Simulation summary

gold (Fm-3m, cubic), F_i migration, at the highest saddle for diffusion in three dimensions, F next to 7 Au / DFT (r2SCAN) / closest F-Au contact 2.26 Å / shortest distance from F to any Au site of the undistorted host lattice 1.75 Å / F jump distance 1.78 Å